DFT results

- Rh3SnSr2 [R-3m], (11-23) surface: r²SCAN WF 3.1 eV
- Ba2Bi4CaPt4 [Immm], (001) surface: r²SCAN WF 3.1 eV
- Ho2NiSi3 [Fmmm], (110) surface, no spin: r²SCAN WF 4.0 eV
- Cu2Hf3Os [P-3m1], (20-21) surface: GGA-PBEsol WF 3.4 eV
- Sc4AsTe3 [Cmmm], (201) surface: r²SCAN WF 3.4 eV
- PrPt2In6Sn [I4/mmm], (103) surface: RPBE WF 3.4 eV
- Bi2La3Te [Immm], (105) surface: r2SCAN+rVV10 WF 3.1 eV
- Hf4C3O [Cmmm], (201) surface: r2SCAN+rVV10 WF 2.9 eV